Simulation summary

1. ZrSi2 (space group Cmcm), interstitial P atom, another low-energy site, P kicks out an Si and takes its site, P next to 3 Si and 4 Zr, host Si displaced off lattice sites, 0.36 Å from the nearest ideal Si site: RPBE on rescaled r2SCAN geometries (remark: not checked against measurements) energy relative to r2SCAN's most stable site (P next to 3 Si and 4 Zr, host Si displaced off the lattice sites), without zero-point energy 0.07 eV